Simulation summary

We ran HSE12s on Au_Cu (site 1 of 2) in In6Cu6La (C2/m) (1 in every 12 substituted) and found that its density of states N(E) averaged over approximately E_F ± 0.4 eV is 0.218 states/eV per atom. We ran v2-sregTM on InCuGe2O6 (R3) and found that its density of states N(E) averaged over approximately E_F ± 0.4 eV is 0.685 states/eV per atom. As measured, Si3N4 (Fd-3m) has a band gap of 5.05 eV (γ, spinel). We ran HSE06 hybrid DFT on γ-Si3N4 and found that its theoretical widest DOS gap near the Fermi level E_F is 4.808 eV and its theoretical highest occupied to lowest unoccupied eigenvalue gap is 4.808 eV. We ran r2SCAN meta-GGA on the (100) RhIr2Fe surface (I-4m2) (thickness t = 3.8 Å) and found that its nearest-neighbor distance averaged over all atoms is 2.481 Å, its film thickness measured between the outermost atomic centers is 2.312 Å and its shortest interatomic distance is 2.444 Å. We ran r²SCAN+D3(BJ) on MoWSnSe6 (Cm) and found that its ρ_calc is 7.166 g/cc, its nearest-neighbor distance averaged over all atoms is 2.561 Å, its unit cell dimension a is 16.61 Å, its unit-cell edge length b is 3.440 Å, its lattice parameter c is 7.491 Å and its interaxial angle β in the conventional cell is 109.2 °. We ran v2-sregTM on Br substituting for Te (next to 3 Hf) in a sheet of Hf2TiSe2Te4 (1 in 12) (remark: doubtful) and found that its density of states N(E) averaged over approximately E_F ± 0.4 eV is 0.352 states/eV per atom. We ran HSE06@PBE on Ga3In3Se4Te2 (Cm) and found that its theoretical smallest valence-to-conduction band gap at the same k-point is 1.114 eV. We ran PET-OMat-S (machine-learned potential) on Ga2AlB2P5 (Cm) and found that its bulk modulus B is 101 GPa.